Simulation summary

r²SCAN predicts that Cu2F9KRb3 (No. 164) has a mean Bader basin volume (Rb) of 24.1 Å³, a mean Bader basin volume (K) of 16.6 Å³, a mean Bader basin volume (Cu) of 7.9 Å³ and a mean Bader basin volume (F) of 14.2 Å³.
r²SCAN gives bcc aluminium a mean Bader basin volume (Al) of 16.2 Å³.
r²SCAN predicts that Y5Mg2Fe2 (Cmce) has a mean Bader basin volume (Y) of 21.6 Å³, a mean Bader basin volume (Mg) of 35.9 Å³ and a mean Bader basin volume (Fe) of 29.1 Å³.
r²SCAN gives AgLa3N3 (No. 123) a mean Bader basin volume (Ag) of 23.6 Å³, a mean Bader basin volume (La) of 20.3 Å³ and a mean Bader basin volume (N) of 15.2 Å³.
r²SCAN+rVV10 gives Br6CdGeTl2 (No. 146) a mean Bader basin volume (Tl) of 33.6 Å³, a mean Bader basin volume (Cd) of 16.8 Å³, a mean Bader basin volume (Ge) of 16.9 Å³ and a mean Bader basin volume (Br) of 35.3 Å³.
r²SCAN predicts that Bi4Pd3Pt (No. 8) has a mean Bader basin volume (Pd) of 18.9 Å³, a mean Bader basin volume (Pt) of 21.5 Å³ and a mean Bader basin volume (Bi) of 23.5 Å³.
r²SCAN+rVV10 gives Cu5K2Te5 (No. 63) a mean Bader basin volume (K) of 21.9 Å³, a mean Bader basin volume (Cu) of 14.3 Å³ and a mean Bader basin volume (Te) of 37.2 Å³.
r²SCAN predicts that AlPd9V2 (No. 123) has a mean Bader basin volume (V) of 10.1 Å³, a mean Bader basin volume (Pd) of 16.3 Å³ and a mean Bader basin volume (Al) of 7.6 Å³.
r²SCAN gives CoNi (No. 166) a mean Bader basin volume (Co) of 10.5 Å³ and a mean Bader basin volume (Ni) of 10.7 Å³.
r²SCAN+rVV10 predicts that La2SnBi5 (Cmmm) has a mean Bader basin volume (La) of 23.8 Å³, a mean Bader basin volume (Sn) of 30.3 Å³ and a mean Bader basin volume (Bi) of 32.9 Å³.
r²SCAN+U+rVV10 gives RbNiRhBr6 (P312) a mean Bader basin volume (Rb) of 29.1 Å³, a mean Bader basin volume (Ni) of 11.1 Å³, a mean Bader basin volume (Rh) of 14.5 Å³ and a mean Bader basin volume (Br) of 33.8 Å³.
r²SCAN gives Ag2FePd4 (No. 166) a mean Bader basin volume (Fe) of 11.5 Å³, a mean Bader basin volume (Pd) of 16.0 Å³ and a mean Bader basin volume (Ag) of 15.5 Å³.
r²SCAN predicts that GeSbV6 (No. 200) has a mean Bader basin volume (V) of 12.0 Å³, a mean Bader basin volume (Ge) of 18.5 Å³ and a mean Bader basin volume (Sb) of 22.2 Å³.
r²SCAN gives AlPd3Ti2 (No. 65) a mean Bader basin volume (Ti) of 10.7 Å³, a mean Bader basin volume (Pd) of 20.8 Å³ and a mean Bader basin volume (Al) of 6.9 Å³.
r²SCAN predicts that Mn3Si5Y2 (No. 8) has a mean Bader basin volume (Y) of 14.4 Å³, a mean Bader basin volume (Mn) of 13.3 Å³ and a mean Bader basin volume (Si) of 17.7 Å³.
r²SCAN gives AuNi2Ti (No. 59) a mean Bader basin volume (Ti) of 9.3 Å³, a mean Bader basin volume (Ni) of 12.4 Å³ and a mean Bader basin volume (Au) of 18.8 Å³.
r²SCAN gives AlAu6Ba2Ge (No. 71) a mean Bader basin volume (Ba) of 27.4 Å³, a mean Bader basin volume (Au) of 29.2 Å³, a mean Bader basin volume (Al) of 6.2 Å³ and a mean Bader basin volume (Ge) of 15.3 Å³.
r²SCAN gives Ba2Pt3Sr2 (No. 12) a mean Bader basin volume (Ba) of 28.2 Å³, a mean Bader basin volume (Sr) of 23.0 Å³ and a mean Bader basin volume (Pt) of 39.7 Å³.
r²SCAN predicts that Mg3O6Ru (No. 148) has a mean Bader basin volume (Mg) of 4.8 Å³, a mean Bader basin volume (Ru) of 9.1 Å³ and a mean Bader basin volume (O) of 13.9 Å³.
r²SCAN+rVV10 predicts that C6H6CoN8O4 (C2/c) has a mean Bader basin volume (Co) of 9.1 Å³, a mean Bader basin volume (C) of 7.2 Å³, a mean Bader basin volume (O) of 14.8 Å³, a mean Bader basin volume (N) of 11.9 Å³ and a mean Bader basin volume (H) of 4.8 Å³.
r²SCAN predicts that C4Hf3Mo (No. 166) has a mean Bader basin volume (Hf) of 10.8 Å³, a mean Bader basin volume (Mo) of 11.8 Å³ and a mean Bader basin volume (C) of 12.7 Å³.
r²SCAN gives AuHfIn2 (No. 123) a mean Bader basin volume (Hf) of 15.8 Å³, a mean Bader basin volume (Au) of 24.4 Å³ and a mean Bader basin volume (In) of 20.4 Å³.
r²SCAN gives EuYbPd2Pb4 (Amm2) a mean Bader basin volume (Eu) of 21.6 Å³, a mean Bader basin volume (Yb) of 19.2 Å³, a mean Bader basin volume (Pd) of 22.8 Å³ and a mean Bader basin volume (Pb) of 29.0 Å³.
r²SCAN+rVV10 gives NaPa2Rb3Te6 (No. 12) a mean Bader basin volume (Rb) of 30.1 Å³, a mean Bader basin volume (Na) of 10.5 Å³, a mean Bader basin volume (Pa) of 23.8 Å³ and a mean Bader basin volume (Te) of 52.2 Å³.